{"compound": "W2RuCo2Si4", "space_group": "P3m1", "method": "r²SCAN+rVV10", "mean atomic volume [A^3/atom]": 14.3}
{"compound": "AgZn5", "space_group": "Cmmm", "method": "WC", "remark": "doubtful: it includes the strain energy of another functional's geometry", "energy difference ΔE with respect to the P-62m phase [meV/atom]": 42.84}
{"compound": "intermetallic PtTi", "space_group": "P4/mmm", "method": "PBEsol+DMFT", "calculated energy band gap [eV]": 0.00}
{"compound": "Au₂AgSb (gold silver antimonide)", "space_group": "P4/mmm", "method": "PBEsol", "mean atomic volume [A^3/atom]": 18.8}
{"compound": "In7GaP2As6", "space_group": "Pmm2", "system": "+1% biaxial strain in the (001) plane", "method": "r2SCAN", "mean atomic volume [A^3/atom]": 27.3}
{"compound": "As₂OS₂", "space_group": "C2/m", "method": "HSE06+D3", "calculated energy band gap [eV]": 2.21}
{"compound": "Ba₂ScAgO₄ (barium scandium silver oxide)", "space_group": "P4/mmm", "method": "mBJ", "remark": "doubtful", "average electron effective mass [mₑ]": 1.81}
{"compound": "intermetallic Fe₇SnAl₄", "space_group": "P-3m1", "method": "PBEsol", "net magnetization [μB per atom]": 0.99}
{"compound": "SnTeS4", "space_group": "P-1", "system": "+1% biaxial strain in the (100) plane, other dimensions held", "method": "rev-vdW-DF2", "reciprocal of the direction-averaged inverse hole effective mass [mₑ]": 0.993, "E_strained − E_unstrained [meV/atom]": 0.964, "average in-plane stress (tensile positive) [GPa]": 0.737}
{"compound": "Sc₄AsSe₃", "space_group": "Cmmm", "system": "+3% [010] uniaxial strain", "method": "r2SCAN", "longest Se–neighbour distance in the first coordination sphere [Å]": 2.948, "average transverse strain [%]": -0.389}
{"compound": "intermetallic Au₆In₂Ag", "space_group": "C2/m", "method": "WC", "mean atomic volume [A^3/atom]": 18.4}
{"compound": "MgCu₂GeSe₄", "space_group": "I-4", "method": "PET-OMAD-S (machine-learned potential)", "K_0 [GPa]": 62}